Simulation summary

free pair of neutral lithium and palladium atoms, lowest electronic state found, the interaction energy over the bare nuclei's repulsion by scalar-relativistic r2SCAN (remark: not checked against measurements) → screening function of the repulsive pair potential at 1.4 Å 0.00166, screening function of the repulsive pair potential at 1.5 Å 0.000697, screening function of the repulsive pair potential at 1.6 Å -3.93e-05, screening function of the repulsive pair potential at 1.8 Å -0.00106
an isolated pair of neutral Ar and W atoms, lowest electronic state found, the interaction energy over the bare nuclei's repulsion by scalar-relativistic r2SCAN (remark: not checked against measurements) → screening function of the repulsive pair potential at 0.7 Å 0.0214, screening function of the repulsive pair potential at 0.8 Å 0.0149, screening function of the repulsive pair potential at 0.9 Å 0.0104
system of two uncharged K atoms in free space, lowest electronic state found, the interaction energy over the bare nuclei's repulsion by scalar-relativistic r2SCAN (remark: not checked against measurements) → screening function of the repulsive pair potential at 1.1 Å 0.0147, screening function of the repulsive pair potential at 1.2 Å 0.0117, screening function of the repulsive pair potential at 1.3 Å 0.00919, screening function of the repulsive pair potential at 1.4 Å 0.00723, screening function of the repulsive pair potential at 1.5 Å 0.00565, screening function of the repulsive pair potential at 1.6 Å 0.00438
free pair of neutral cobalt and krypton atoms, lowest electronic state found, the interaction energy over the bare nuclei's repulsion by scalar-relativistic r2SCAN (remark: not checked against measurements; r2SCAN's free Co atom has a configuration that isn't the lowest in CCSD(T)) → screening function of the repulsive pair potential at 2.6 Å 6.46e-06, screening function of the repulsive pair potential at 2.8 Å -2.25e-06
free pair of neutral hydrogen and ruthenium atoms, lowest electronic state found, the interaction energy over the bare nuclei's repulsion by scalar-relativistic r2SCAN (remark: not checked against measurements) → screening function of the repulsive pair potential at 1.2 Å -0.00132, screening function of the repulsive pair potential at 1.3 Å -0.00372
an isolated pair of neutral Cr and Ta atoms, lowest electronic state found, the interaction energy over the bare nuclei's repulsion by scalar-relativistic r2SCAN (remark: not checked against measurements) → screening function of the repulsive pair potential at 0.3 Å 0.115, screening function of the repulsive pair potential at 0.35 Å 0.0895, screening function of the repulsive pair potential at 0.4 Å 0.0694, screening function of the repulsive pair potential at 0.45 Å 0.0543, screening function of the repulsive pair potential at 0.5 Å 0.0430, screening function of the repulsive pair potential at 0.6 Å 0.0278
free pair of neutral xenon and mercury atoms, lowest electronic state found, the interaction energy over the bare nuclei's repulsion by scalar-relativistic r2SCAN (remark: not checked against measurements) → screening function of the repulsive pair potential at 0.4 Å 0.0587, screening function of the repulsive pair potential at 0.45 Å 0.0463, screening function of the repulsive pair potential at 0.5 Å 0.0374, screening function of the repulsive pair potential at 0.6 Å 0.0252, screening function of the repulsive pair potential at 0.7 Å 0.0171, screening function of the repulsive pair potential at 0.8 Å 0.0119
free pair of neutral selenium and niobium atoms, lowest electronic state found, the interaction energy over the bare nuclei's repulsion by scalar-relativistic r2SCAN (remark: not checked against measurements) → screening function of the repulsive pair potential at 0.3 Å 0.132, screening function of the repulsive pair potential at 0.35 Å 0.103, screening function of the repulsive pair potential at 0.4 Å 0.0816, screening function of the repulsive pair potential at 0.45 Å 0.0664, screening function of the repulsive pair potential at 0.5 Å 0.0542, screening function of the repulsive pair potential at 0.6 Å 0.0344
an isolated pair of neutral C and Hg atoms, lowest electronic state found, the interaction energy over the bare nuclei's repulsion by scalar-relativistic r2SCAN (remark: not checked against measurements) → screening function of the repulsive pair potential at 0.2 Å 0.219, screening function of the repulsive pair potential at 0.25 Å 0.170, screening function of the repulsive pair potential at 0.3 Å 0.133, screening function of the repulsive pair potential at 0.35 Å 0.105, screening function of the repulsive pair potential at 0.4 Å 0.0839, screening function of the repulsive pair potential at 0.45 Å 0.0681
an isolated pair of neutral Ga and Rb atoms, lowest electronic state found, the interaction energy over the bare nuclei's repulsion by scalar-relativistic r2SCAN (remark: not checked against measurements) → screening function of the repulsive pair potential at 0.6 Å 0.0379, screening function of the repulsive pair potential at 0.7 Å 0.0245, screening function of the repulsive pair potential at 0.8 Å 0.0163, screening function of the repulsive pair potential at 0.9 Å 0.0113, screening function of the repulsive pair potential at 1 Å 0.00814, screening function of the repulsive pair potential at 1.1 Å 0.00597
free pair of neutral tellurium and tungsten atoms, lowest electronic state found, the interaction energy over the bare nuclei's repulsion by scalar-relativistic r2SCAN (remark: not checked against measurements; lacks spin-orbit coupling, which matters here) → screening function of the repulsive pair potential at 1.1 Å 0.00387, screening function of the repulsive pair potential at 1.2 Å 0.00277, screening function of the repulsive pair potential at 1.3 Å 0.00200, screening function of the repulsive pair potential at 1.4 Å 0.00143, screening function of the repulsive pair potential at 1.5 Å 0.00101, screening function of the repulsive pair potential at 1.6 Å 0.000673
free pair of neutral oxygen and rhenium atoms, lowest electronic state found, the interaction energy over the bare nuclei's repulsion by scalar-relativistic r2SCAN (remark: not checked against measurements) → screening function of the repulsive pair potential at 0.5 Å 0.0509, screening function of the repulsive pair potential at 0.6 Å 0.0332, screening function of the repulsive pair potential at 0.7 Å 0.0212